| Crystal | Symmetry | Theory | Remark | Formation energy from the elements [eV atom⁻¹] | measured |
|---|---|---|---|---|---|
| orthorhombic W2MoSi6 | Fmmm | PET-OMAD-S (machine-learned potential) | - | -0.50 | - |
| orthorhombic ordered Sn0.5Ge0.25Si0.25 | Pmm2 | rSCAN | doubtful: it includes the strain energy of another functional's geometry | 0.13 | - |
| cubic cadmium oxide | Fm-3m | rSCAN | - | -1.24 | formation enthalpy = -62.35 kcal/mol (298 K) |
| tetragonal MnFePt6 | P4/mmm | DFT-PBEsol | - | -0.24 | - |
| orthorhombic AlB5P6 | Amm2 | PET-OMat-S+D3(BJ) (machine-learned potential) | - | 0.18 | - |
| tetragonal Sr2RuFeO6 | P4/mmm | DFT-PBE | doubtful: it includes the strain energy of another functional's geometry | -1.89 | - |
| orthorhombic K5VO4 | Pmmn | PBE+U | - | -1.69 | - |
| monoclinic In3AlP2N2 | Cm | DFT-PBE | - | -0.05 | - |
| rhombohedral PtCoNiPdSi8 | R3m | PET-OMat-S (machine-learned potential) | - | -0.35 | - |
| hexagonal Ti3W2Si3 | P63/mcm | MACE-MPA-0 (machine-learned potential) | - | -0.59 | - |
| cubic Ru2FePb | Fm-3m | DFT-PBEsol | - | 0.41 | - |
| rhombohedral GaB12C2 | R-3m | PET-OMAD-S (machine-learned potential) | - | -0.01 | - |
| tetragonal LiLaTa2O7 | I-4m2 | DFT-PBEsol | - | -3.00 | - |
| trigonal AgCuIn | P3m1 | DFT-PBE | - | 0.08 | - |
| NbN | Fm-3m | PW91 | - | -1.03 | NbN (phase not stated): formation enthalpy = -246.86 kJ/mol (298 K) |
| tetragonal CoPd2NiAl4 | I4mm | SevenNet-l3i5 (machine-learned potential) | - | -0.72 | - |
| tetragonal MnFe2Ni9 | P4/mmm | DFT-PBE | - | -0.10 | - |
| trigonal TlAlPAs | P3m1 | RPBE | - | -0.11 | - |
| hexagonal tin dioxide | P6222 | PBEsol+D3 | doubtful: it includes the strain energy of another functional's geometry | -1.09 | SnO2 (P42/mnm): formation enthalpy = -2 eV/atom (298 K) |
| B6P3AsSb2 | Pm | DFT-PBE | doubtful: it includes the strain energy of another functional's geometry | 0.01 | - |
| orthorhombic SbBN2 | Pmma | rVV10 | - | 0.28 | - |
| triclinic Be2ZnCd3Te6 | P1 | WC | doubtful: it includes the strain energy of another functional's geometry | -0.36 | - |
| cubic PtHg4 | Im-3m | DFT-PBE | doubtful: it includes the strain energy of another functional's geometry | -0.13 | formation enthalpy = -9.1 kcal/mol, or -0.0789 eV/atom |
| tetragonal NiCoPtAl3 | P4mm | DFT-PBE | - | -0.70 | - |
| orthorhombic Mg10TlAs | Amm2 | DFT-PBEsol | - | -0.05 | - |
| trigonal PbSiCSn | P3m1 | rev-vdW-DF2 | - | 0.36 | - |
| monoclinic ordered Ga1.5Al0.5O3 | Cm | DFT-PBE | doubtful: it includes the strain energy of another functional's geometry | -2.07 | - |
| trigonal InAl4GaN6 | P3m1 | PET-OMAD-S (machine-learned potential) | - | -1.04 | - |
| tetragonal MnFeCo6 | P4/mmm | DFT-PBEsol | doubtful | 0.03 | - |
| monoclinic MgZn5O6 | Cm | DFT-PBEsol | - | -1.83 | - |
| monoclinic ordered Ta0.5Nb0.5Sb | Cc | SCAN | doubtful: it includes the strain energy of another functional's geometry | -0.08 | - |
| CaSrZr2O6 | P4/mmm | DFT-PBEsol | - | -3.27 | - |